Relaxed structures from a DFT study of P on As's site at the Ga core of the Lomer edge dislocation in GaAs (F-43m)

They can include metastable forms and reference structures, such as a clean host or a free molecule. Learned potentials proposed many of the starting structures, and made any amorphous part.

The defect in the dipole's cell (As279Ga280P, charge +2), relaxed in r2SCAN:
560
Lattice="19.9079 -20.1493 -2.0116 19.9108 20.1493 1.9971 0 0 16.0337" pbc="T T T"
Ga 19.948 -18.002 -0.009
As 22.042 -16.566 -0.011
As 18.072 -16.508 -0.01
Ga 20.448 -12.25 -0.011
Ga 24.439 -12.289 -0.011
Ga 16.553 -12.137 -0.009
Ga 12.636 -11.972 -0.006
As 26.515 -10.888 -0.01
As 18.539 -10.751 -0.01
As 22.461 -10.815 -0.011
As 10.618 -10.666 -0.004
As 14.642 -10.671 -0.009
Ga 8.619 -6.669 -0.002
Ga 12.598 -6.665 -0.004
Ga 16.512 -6.562 -0.01
Ga 20.382 -6.477 -0.009
Ga 24.388 -6.471 -0.01
Ga 28.473 -6.381 -0.01
Ga 32.582 -6.381 -0.01
As 10.61 -5.356 0.004
As 6.725 -5.21 0.012
As 14.513 -5.224 -0.007
As 18.367 -5.035 -0.007
As 22.327 -5.026 -0.008
As 26.363 -4.975 -0.009
As 34.691 -4.976 -0.011
As 30.528 -4.856 -0.01
Ga 11.807 -1.252 0.011
Ga 5.543 -0.821 -0.001
Ga 15.669 -0.824 -0.004
Ga 1.533 -0.742 -0.001
Ga 19.694 -0.743 -0.006
Ga 23.735 -0.698 -0.007
Ga 37.319 -0.697 -0.014
Ga 27.825 -0.619 -0.009
Ga 33.231 -0.618 -0.012
Ga 9.369 -1.287 0.06
As 19.549 -19.402 1.995
Ga 18.294 -15.093 1.995
Ga 22.261 -15.144 1.994
As 20.331 -13.672 1.993
As 24.35 -13.743 1.993
As 16.479 -13.512 1.996
Ga 18.544 -9.359 1.995
Ga 22.466 -9.37 1.994
Ga 26.507 -9.398 1.994
Ga 10.615 -9.325 2
Ga 14.638 -9.327 1.995
As 8.606 -8.01 2.004
As 12.629 -8.012 1.997
As 16.589 -7.929 1.996
As 20.482 -7.899 1.995
As 24.472 -7.931 1.995
As 28.515 -7.878 1.994
Ga 10.573 -4.011 2.001
Ga 14.385 -3.871 1.997
Ga 6.894 -3.823 2.005
Ga 18.164 -3.625 1.997
Ga 22.139 -3.597 1.996
Ga 26.228 -3.521 1.995
Ga 34.83 -3.521 1.993
Ga 30.53 -3.363 1.994
P 8.806 -2.545 1.999
As 12.435 -2.529 2.008
As 5.132 -2.214 2.002
As 16.109 -2.214 2.001
As 20.052 -2.146 1.999
As 24.064 -2.115 1.997
As 36.992 -2.116 1.991
As 28.228 -2.021 1.995
As 32.829 -2.021 1.992
Ga 8.177 1.904 2
Ga 13.029 1.902 2.005
Ga 4.051 2.096 2.002
Ga 17.171 2.092 2.002
Ga 21.192 2.144 2
Ga 25.133 2.207 1.998
Ga 35.923 2.209 1.989
Ga 28.795 2.685 1.994
Ga 32.262 2.688 1.993
As 10.61 3.099 2.002
As 6.238 3.462 1.999
As 14.984 3.452 2.006
As 19.095 3.577 2.004
As 23.071 3.638 2.001
As 26.772 3.938 1.996
As 34.284 3.94 1.991
As 30.527 4.285 1.993
Ga 8.603 7.714 2.001
Ga 12.631 7.714 2.003
Ga 16.702 7.858 2.004
Ga 20.694 7.896 2.003
Ga 24.591 8.011 1.999
Ga 28.51 8.177 1.995
As 10.617 9.238 2.002
As 14.627 9.259 2.003
As 18.682 9.329 2.004
As 22.605 9.396 2.002
As 26.503 9.478 1.999
Ga 24.637 13.596 2.007
Ga 16.759 13.678 2.002
Ga 20.763 13.672 2.001
As 18.817 15.122 1.999
As 22.776 15.114 1.999
Ga 9.368 -1.287 3.94
Ga 19.949 -18.003 4
As 22.043 -16.567 3.997
As 18.073 -16.508 3.999
Ga 20.448 -12.251 3.998
Ga 24.439 -12.289 3.998
Ga 16.553 -12.137 4
Ga 12.636 -11.972 4.002
As 26.515 -10.888 3.998
As 18.539 -10.751 3.999
As 22.461 -10.815 3.998
As 10.618 -10.666 4.004
As 14.642 -10.671 4
Ga 8.619 -6.669 4.01
Ga 12.598 -6.665 3.995
Ga 16.513 -6.563 4
Ga 20.382 -6.478 4
Ga 24.388 -6.471 3.999
Ga 28.474 -6.381 3.999
Ga 32.582 -6.381 3.998
As 10.61 -5.357 3.999
As 6.725 -5.209 3.997
As 14.514 -5.225 4.004
As 18.368 -5.035 4.001
As 22.328 -5.026 4
As 26.363 -4.975 3.999
As 34.691 -4.976 3.997
As 30.528 -4.856 3.998
Ga 11.806 -1.253 3.998
Ga 5.543 -0.821 4.006
Ga 15.669 -0.824 4.004
Ga 1.533 -0.742 4.008
Ga 19.695 -0.743 4.003
Ga 23.735 -0.698 4.001
Ga 37.319 -0.697 3.995
Ga 27.825 -0.619 3.999
Ga 33.231 -0.618 3.996
As 7.745 0.507 3.993
As 13.469 0.512 4.01
As 3.668 0.694 4.005
As 17.554 0.689 4.006
As 21.59 0.746 4.004
As 25.627 0.821 4.002
As 35.427 0.823 3.994
As 29.286 1.348 3.998
As 31.772 1.351 3.997
Ga 10.614 4.629 4.006
Ga 6.406 4.904 4.005
Ga 14.821 4.9 4.008
Ga 18.877 5.002 4.007
Ga 22.849 5.053 4.005
Ga 26.681 5.309 4
Ga 34.376 5.311 3.995
Ga 30.529 5.583 3.997
As 8.582 6.207 4.006
As 12.648 6.206 4.007
As 16.789 6.4 4.009
As 20.811 6.472 4.007
As 24.666 6.635 4.003
As 28.518 6.844 3.999
As 32.538 6.845 3.995
Ga 10.619 10.744 4.006
Ga 14.638 10.751 4.006
Ga 18.678 10.777 4.007
Ga 22.6 10.789 4.006
Ga 26.505 10.823 4.003
As 16.673 12.217 4.006
As 20.661 12.247 4.005
As 24.556 12.22 4.004
As 12.63 12.27 4.006
Ga 22.987 16.524 4.003
Ga 19.011 16.553 4.003
As 21.098 18.002 4.001
As 19.548 -19.401 6.004
Ga 18.295 -15.093 6.003
Ga 22.262 -15.144 6.002
As 20.332 -13.672 6.002
As 24.352 -13.746 6
As 16.479 -13.512 6.004
Ga 18.544 -9.359 6.004
Ga 22.466 -9.371 6.003
Ga 26.507 -9.398 6.003
Ga 10.615 -9.324 6.008
Ga 14.635 -9.324 6.002
As 8.605 -8.011 6.013
As 12.626 -8.007 6.002
As 16.588 -7.929 6.005
As 20.482 -7.899 6.004
As 24.472 -7.931 6.003
As 28.515 -7.878 6.003
Ga 10.598 -4.035 6.008
Ga 6.83 -3.866 6.013
Ga 14.384 -3.86 6.003
Ga 18.167 -3.625 6.005
Ga 22.14 -3.597 6.005
Ga 26.229 -3.521 6.003
Ga 34.827 -3.52 6.002
Ga 30.529 -3.363 6.003
As 8.778 -2.517 5.987
As 12.431 -2.519 6.01
As 5.108 -2.215 6.009
As 16.115 -2.213 6.008
As 20.055 -2.146 6.007
As 24.065 -2.115 6.005
As 36.986 -2.115 5.999
As 28.227 -2.021 6.004
As 32.827 -2.021 6.001
Ga 8.189 1.89 6.002
Ga 13.032 1.9 6.012
Ga 4.053 2.095 6.01
Ga 17.172 2.092 6.01
Ga 21.192 2.144 6.008
Ga 25.133 2.207 6.006
Ga 35.923 2.209 5.998
Ga 28.795 2.685 6.002
Ga 32.262 2.688 6.001
As 10.614 3.097 6.01
As 6.246 3.452 6.003
As 14.985 3.452 6.014
As 19.096 3.577 6.012
As 23.071 3.638 6.009
As 26.772 3.938 6.004
As 34.284 3.94 5.999
As 30.528 4.285 6.001
Ga 8.603 7.714 6.01
Ga 12.631 7.713 6.011
Ga 16.702 7.857 6.012
Ga 20.694 7.895 6.011
Ga 24.591 8.011 6.007
Ga 28.51 8.177 6.003
As 10.617 9.238 6.01
As 14.627 9.259 6.011
As 18.682 9.329 6.012
As 22.605 9.396 6.009
As 26.503 9.478 6.007
Ga 24.637 13.597 6.002
Ga 16.759 13.678 6.009
Ga 20.763 13.672 6.008
As 18.818 15.122 6.007
As 22.776 15.114 6.006
Ga 19.948 -18.002 8.008
As 22.043 -16.567 8.006
As 18.072 -16.507 8.007
Ga 20.448 -12.251 8.006
Ga 24.441 -12.292 8.006
Ga 16.552 -12.136 8.007
Ga 12.636 -11.971 8.01
As 26.516 -10.889 8.007
As 18.539 -10.751 8.008
As 22.462 -10.817 8.006
As 10.618 -10.665 8.012
As 14.641 -10.669 8.007
Ga 8.618 -6.67 8.017
Ga 12.601 -6.669 8.008
Ga 16.51 -6.559 8.007
Ga 20.382 -6.477 8.008
Ga 24.388 -6.471 8.007
Ga 28.473 -6.381 8.007
Ga 32.581 -6.381 8.007
As 10.612 -5.362 8.014
As 6.714 -5.223 8.017
As 14.51 -5.22 8.01
As 18.367 -5.035 8.009
As 22.328 -5.026 8.009
As 26.363 -4.975 8.007
As 34.69 -4.976 8.006
As 30.527 -4.856 8.007
Ga 9.387 -1.245 8.002
Ga 11.822 -1.248 8.014
Ga 5.54 -0.827 8.014
Ga 15.677 -0.824 8.012
Ga 1.531 -0.743 8.016
Ga 19.697 -0.743 8.011
Ga 23.736 -0.698 8.01
Ga 37.318 -0.697 8.003
Ga 27.826 -0.619 8.008
Ga 33.231 -0.618 8.005
As 7.739 0.519 8.011
As 13.481 0.516 8.019
As 3.668 0.693 8.014
As 17.559 0.691 8.015
As 21.592 0.746 8.012
As 25.628 0.821 8.01
As 35.427 0.823 8.002
As 29.286 1.349 8.006
As 31.772 1.351 8.006
Ga 10.614 4.628 8.014
Ga 6.409 4.899 8.01
Ga 14.821 4.9 8.017
Ga 18.877 5.002 8.015
Ga 22.849 5.053 8.013
Ga 26.681 5.309 8.008
Ga 34.376 5.311 8.003
Ga 30.529 5.583 8.006
As 8.583 6.206 8.013
As 12.648 6.205 8.015
As 16.789 6.4 8.017
As 20.811 6.472 8.016
As 24.666 6.635 8.011
As 28.518 6.844 8.008
As 32.538 6.845 8.003
Ga 10.619 10.743 8.015
Ga 14.638 10.751 8.015
Ga 18.679 10.777 8.015
Ga 22.602 10.792 8.011
Ga 26.504 10.823 8.011
As 16.673 12.217 8.014
As 20.662 12.248 8.012
As 24.558 12.225 8.007
As 12.63 12.27 8.014
Ga 22.969 16.524 8.011
Ga 19.003 16.553 8.012
As 21.084 18.003 8.009
As 19.548 -19.401 10.013
Ga 18.294 -15.093 10.011
Ga 22.262 -15.144 10.01
As 20.332 -13.673 10.01
As 24.352 -13.746 10.011
As 16.478 -13.511 10.013
Ga 18.543 -9.358 10.011
Ga 22.466 -9.371 10.01
Ga 26.507 -9.398 10.011
Ga 10.615 -9.324 10.016
Ga 14.636 -9.325 10.011
As 8.605 -8.011 10.021
As 12.628 -8.01 10.014
As 16.587 -7.927 10.013
As 20.482 -7.899 10.012
As 24.471 -7.931 10.011
As 28.515 -7.879 10.011
Ga 10.601 -4.033 10.018
Ga 6.829 -3.862 10.023
Ga 14.386 -3.861 10.013
Ga 18.169 -3.625 10.014
Ga 22.141 -3.597 10.013
Ga 26.229 -3.521 10.012
Ga 34.826 -3.521 10.01
Ga 30.529 -3.362 10.011
As 8.78 -2.516 10.015
As 12.434 -2.52 10.024
As 5.105 -2.215 10.019
As 16.116 -2.213 10.018
As 20.056 -2.146 10.015
As 24.065 -2.115 10.014
As 36.986 -2.115 10.008
As 28.227 -2.021 10.012
As 32.826 -2.021 10.009
Ga 8.184 1.902 10.017
Ga 13.035 1.9 10.022
Ga 4.052 2.094 10.019
Ga 17.174 2.092 10.019
Ga 21.193 2.144 10.016
Ga 25.133 2.207 10.015
Ga 35.923 2.209 10.006
Ga 28.795 2.686 10.011
Ga 32.262 2.688 10.01
As 10.614 3.098 10.019
As 6.241 3.458 10.016
As 14.986 3.453 10.023
As 19.097 3.578 10.021
As 23.071 3.638 10.018
As 26.772 3.938 10.013
As 34.284 3.94 10.008
As 30.527 4.285 10.01
Ga 8.603 7.713 10.018
Ga 12.631 7.713 10.019
Ga 16.702 7.857 10.021
Ga 20.695 7.896 10.019
Ga 24.59 8.011 10.016
Ga 28.51 8.178 10.011
As 10.617 9.237 10.019
As 14.627 9.259 10.019
As 18.682 9.329 10.02
As 22.605 9.398 10.016
As 26.503 9.478 10.015
Ga 24.627 13.586 10.017
Ga 16.757 13.677 10.018
Ga 20.76 13.67 10.017
As 18.814 15.122 10.016
As 22.772 15.112 10.015
Ga 19.948 -18.003 12.017
As 22.043 -16.567 12.014
As 18.073 -16.508 12.015
Ga 20.448 -12.25 12.014
Ga 24.438 -12.289 12.014
Ga 16.552 -12.135 12.017
Ga 12.635 -11.971 12.019
As 26.515 -10.888 12.015
As 18.538 -10.75 12.015
As 22.46 -10.815 12.014
As 10.618 -10.665 12.021
As 14.641 -10.669 12.017
Ga 8.618 -6.67 12.025
Ga 12.601 -6.669 12.017
Ga 16.51 -6.559 12.016
Ga 20.382 -6.477 12.016
Ga 24.387 -6.471 12.016
Ga 28.473 -6.381 12.015
Ga 32.581 -6.381 12.015
As 10.613 -5.362 12.023
As 6.714 -5.223 12.025
As 14.51 -5.22 12.021
As 18.367 -5.035 12.018
As 22.328 -5.026 12.017
As 26.363 -4.975 12.016
As 34.69 -4.976 12.014
As 30.527 -4.856 12.015
Ga 9.387 -1.245 12.032
Ga 11.822 -1.247 12.027
Ga 5.54 -0.827 12.025
Ga 15.677 -0.824 12.021
Ga 1.531 -0.743 12.025
Ga 19.697 -0.743 12.02
Ga 23.736 -0.698 12.018
Ga 37.318 -0.697 12.012
Ga 27.826 -0.619 12.016
Ga 33.231 -0.618 12.013
As 7.738 0.519 12.02
As 13.481 0.516 12.029
As 3.668 0.693 12.023
As 17.558 0.691 12.024
As 21.592 0.746 12.021
As 25.628 0.821 12.019
As 35.427 0.823 12.011
As 29.286 1.349 12.015
As 31.772 1.351 12.014
Ga 10.614 4.628 12.024
Ga 6.409 4.899 12.024
Ga 14.821 4.9 12.026
Ga 18.878 5.003 12.024
Ga 22.849 5.053 12.022
Ga 26.681 5.31 12.017
Ga 34.376 5.312 12.012
Ga 30.528 5.584 12.014
As 8.583 6.206 12.023
As 12.648 6.205 12.024
As 16.789 6.4 12.026
As 20.811 6.473 12.025
As 24.666 6.635 12.02
As 28.518 6.845 12.016
As 32.538 6.845 12.012
Ga 10.618 10.743 12.023
Ga 14.638 10.751 12.023
Ga 18.677 10.776 12.024
Ga 22.598 10.788 12.022
Ga 26.503 10.822 12.02
As 16.672 12.216 12.022
As 20.66 12.247 12.022
As 24.553 12.219 12.021
As 12.629 12.27 12.023
Ga 22.966 16.522 12.02
Ga 19.002 16.552 12.02
As 21.083 18.003 12.018
As 19.549 -19.402 14.021
Ga 18.294 -15.093 14.02
Ga 22.261 -15.143 14.018
As 20.331 -13.672 14.018
As 24.35 -13.743 14.017
As 16.479 -13.512 14.021
Ga 18.544 -9.359 14.019
Ga 22.465 -9.37 14.019
Ga 26.507 -9.398 14.019
Ga 10.615 -9.324 14.025
Ga 14.635 -9.324 14.021
As 8.605 -8.011 14.029
As 12.626 -8.006 14.025
As 16.588 -7.929 14.02
As 20.481 -7.899 14.021
As 24.471 -7.931 14.02
As 28.515 -7.878 14.02
Ga 10.599 -4.035 14.028
Ga 6.83 -3.865 14.032
Ga 14.383 -3.86 14.023
Ga 18.167 -3.625 14.022
Ga 22.14 -3.597 14.022
Ga 26.228 -3.521 14.02
Ga 34.827 -3.521 14.018
Ga 30.529 -3.362 14.019
As 8.778 -2.516 14.043
As 12.43 -2.518 14.038
As 5.107 -2.215 14.029
As 16.114 -2.213 14.027
As 20.054 -2.146 14.024
As 24.065 -2.115 14.022
As 36.986 -2.115 14.016
As 28.227 -2.021 14.02
As 32.827 -2.021 14.018
Ga 8.188 1.889 14.032
Ga 13.032 1.9 14.032
Ga 4.053 2.095 14.028
Ga 17.172 2.092 14.027
Ga 21.192 2.144 14.025
Ga 25.133 2.207 14.023
Ga 35.923 2.209 14.015
Ga 28.795 2.686 14.019
Ga 32.262 2.688 14.018
As 10.613 3.097 14.029
As 6.246 3.452 14.029
As 14.985 3.452 14.032
As 19.096 3.578 14.029
As 23.071 3.638 14.026
As 26.772 3.938 14.021
As 34.284 3.94 14.016
As 30.527 4.285 14.018
Ga 8.603 7.714 14.027
Ga 12.631 7.713 14.028
Ga 16.702 7.858 14.029
Ga 20.695 7.897 14.029
Ga 24.59 8.011 14.025
Ga 28.51 8.178 14.02
As 10.617 9.238 14.027
As 14.627 9.259 14.028
As 18.682 9.33 14.029
As 22.605 9.398 14.028
As 26.503 9.478 14.024
Ga 24.627 13.587 14.026
Ga 16.757 13.677 14.026
Ga 20.76 13.67 14.026
As 18.814 15.122 14.024
As 22.772 15.112 14.024
As 7.746 0.505 16.039
As 13.469 0.513 16.038
As 3.668 0.694 16.031
As 17.554 0.689 16.032
As 21.59 0.746 16.029
As 25.627 0.821 16.027
As 35.427 0.823 16.019
As 29.286 1.348 16.023
As 31.772 1.351 16.022
Ga 10.614 4.629 16.032
Ga 6.406 4.904 16.029
Ga 14.821 4.9 16.034
Ga 18.877 5.002 16.033
Ga 22.849 5.053 16.03
Ga 26.681 5.31 16.025
Ga 34.376 5.311 16.02
Ga 30.529 5.583 16.022
As 8.582 6.207 16.031
As 12.648 6.206 16.032
As 16.789 6.4 16.035
As 20.811 6.472 16.033
As 24.666 6.635 16.029
As 28.518 6.844 16.024
As 32.538 6.845 16.02
Ga 10.619 10.744 16.031
Ga 14.638 10.751 16.032
Ga 18.679 10.777 16.033
Ga 22.602 10.792 16.033
Ga 26.504 10.823 16.029
As 16.673 12.217 16.031
As 20.662 12.248 16.031
As 24.558 12.225 16.034
As 12.63 12.27 16.031
Ga 22.968 16.524 16.028
Ga 19.003 16.553 16.028
As 21.084 18.003 16.026
